DFT results

| crystal | case | method | remark | result |
|---|---|---|---|---|
| the gas-phase reaction SiCl(CH3)3 + Si(NH2)(OSiH3)3 → Si(CH3)3(NH2) + SiCl(OSiH3)3 | second reactant: a molecular model of an amino group on oxide; surface modeled: silicon oxynitride | ωB97M-V//ωB97X-D3(BJ) | not checked against measurements | ΔH_r(T = 298 K) 27.2 kJ mol⁻¹; reaction Gibbs free energy (T = 100 °C, p = 1 bar) 20.6 kJ mol⁻¹; reaction Gibbs free energy (T = 200 °C, p = 1 bar) 19.4 kJ mol⁻¹; reaction Gibbs free energy (T = 300 °C, p = 1 bar) 18.2 kJ mol⁻¹; reaction Gibbs free energy (T = 400 °C, p = 1 bar) 17.2 kJ mol⁻¹ |
| gas-phase reaction Te(OEt)2 → Te(OH)(OEt) + C2H4 | - | PBE0-D3(BJ) | not checked against measurements | 298 K reaction enthalpy 75.7 kJ mol⁻¹; molar reaction entropy Δ_rS_m at 298 K and 1 bar 170 J/(mol K) |
| gas-phase reaction MoF4 + H2 → MoHF3 + HF | - | r2SCAN-D4//PBE0-D3(BJ) | not checked against measurements | 298 K reaction enthalpy 76.5 kJ mol⁻¹ |
| gas-phase reaction Al(C2H5)2Cl → Al(C2H5)2 + Cl | - | r2SCAN+rVV10//PBE0-D3(BJ) | not checked against measurements | ΔH_r(T = 298 K) 505.8 kJ mol⁻¹ |
| oxidative addition Mo(C6H6)(CO)2(g) + NH3(g) → MoH(C6H6)(NH2)(CO)2(g) | - | PBE0-D3(BJ)//ωB97X-D3(BJ) | the same calculation in ωB97M-V missed its lab check on transition metals' reaction enthalpies | ΔH_r(T = 298 K) -23.3 kJ mol⁻¹ |
| homogeneous gas-phase ligand-transfer reaction [Ni(allyl)(Cp)] + SiH2Cl2 → [NiH(Cp)] + SiHCl2CH2CHCH2 | - | PW6B95-D3(BJ)//ωB97X-D3(BJ) | not checked against measurements | ΔH_r(T = 298 K) 81.4 kJ mol⁻¹ |
| gas-phase reaction Al(CH3CH(CH3)O)(CH3)2 → AlH(CH3)2 + CH3C(CH3)O | - | PBE0-D3(BJ) | the same calculation in ωB97M-V missed its lab check | ΔH_r(T = 298 K) 189.6 kJ mol⁻¹; ΔrS at 298 K, 1 bar 172 J/(mol K) |
| gas-phase reaction La(NEtMe)3 → La(NHMe)(NEtMe)2 + C2H4 | - | ωB97M(2)//PBE0-D3(BJ) | not checked against measurements | 298 K reaction enthalpy 85.0 kJ mol⁻¹ |
| gas-phase reaction Rh(thd)(C2H4)2 + NH3 → Rh(NH2)(C2H4)2 + Hthd | thd: 2,2,6,6-tetramethyl-3,5-heptanedionato | ωB97M-V//PBE0-D3(BJ) | not checked against measurements | 298 K reaction enthalpy 171.6 kJ mol⁻¹; Gibbs free energy of reaction at 298 K and 1 bar 154 kJ mol⁻¹; Gibbs free energy of reaction at 500 K and 1 bar 140 kJ mol⁻¹; Gibbs free energy of reaction at 700 K and 1 bar 126 kJ mol⁻¹ |
| gas-phase reaction Si(NHMe)(NMe2)3 → SiH(NMe2)3 + HN=CH2 | - | ωB97M-V//PBE0-D3(BJ) | not checked against measurements | 298 K reaction enthalpy 178.3 kJ mol⁻¹; Gibbs free energy of reaction at 298 K and 1 bar 129 kJ mol⁻¹; Gibbs free energy of reaction at 500 K and 1 bar 95 kJ mol⁻¹; Gibbs free energy of reaction at 700 K and 1 bar 62 kJ mol⁻¹ |
| gas-phase reaction SiBr3Cl → SiBr3 + Cl | - | RPBE//PBE0-D3(BJ) | not checked against measurements | ΔH_r(T = 298 K) 387.7 kJ mol⁻¹ |
| the gas-phase reaction Ba(NEt2)2 → BaH(NEt2) + EtN=CHMe | - | r2SCAN-D4//PBE0-D3(BJ) | not checked against measurements | 298 K reaction enthalpy 160.2 kJ mol⁻¹ |